Simulation summary

r2SCAN meta-GGA predicts that Mn3Al5(001) (space group I4/mmm) has a surface energy of 1.58 J/m². r2SCAN meta-GGA gives hexagonal Ta2N(20-21) (space group P-31m) a surface energy of 2.95 J/m². r2SCAN meta-GGA predicts that Cu2TiSe3 (space group Pmmn) has a calculated band gap of 0.87 eV. r2SCAN meta-GGA gives Li2Cu7V3Te12(001) (space group Cmm2) a surface energy of 0.06 J/m². r2SCAN meta-GGA gives Cu2BeGeSe4 (space group I-4) an energy of formation of -0.46 eV per atom. optB88-vdW predicts that InSn4Sb7 (space group P-3m1) has an energy of formation of 0.00 eV per atom. the bands' velocities (r2SCAN, with PBEsol's spin-orbit correction) predicts that Mg2HfB6 (space group P6/mmm) (spin-orbit: if heavy) has a plasma energy in r2SCAN, with any correction for spin-orbit coupling of 5.14 eV. r2SCAN meta-GGA predicts that Tl2HfSi3O9 (space group P63/m) has a density of 6.24 g/cm³, an energy above competing phases of -20 meV/atom and a cohesive energy of 6.13 eV/atom. r2SCAN meta-GGA predicts that Sc2Si4O11 (space group P-1) has an electronic permittivity of 3.06, a lowest optical vibration at Γ of 53 cm⁻¹ and a highest vibration at Γ, with the longitudinal shift of 1228 cm⁻¹. r2SCAN meta-GGA gives ordered Mg0.2Zn0.8O (space group Imm2) a bulk modulus of 144 GPa. DFT (PBEsol) gives MgSi7C7 (space group P3m1) a density of 3.14 g/cm³ and an energy above competing phases of 38 meV/atom. r2SCAN+U predicts that NiCoO2 (space group P4/mmm) has a bulk modulus of 203 GPa. r2SCAN meta-GGA predicts that LiBa4Ir3N6(321) (space group Im-3m) (remark: may be polar) has a surface energy of 0.84 J/m². r2SCAN meta-GGA gives Ce2O2Se (space group P-3m1) a net moment of 0.00 μB per atom. r2SCAN+rVV10 predicts that ordered SiTe0.5S1.5 (space group P222_1) has a bulk modulus of 30 GPa. r2SCAN meta-GGA predicts that ZnRuS4(10-1) (space group P2_1/c) has a surface energy of 0.92 J/m².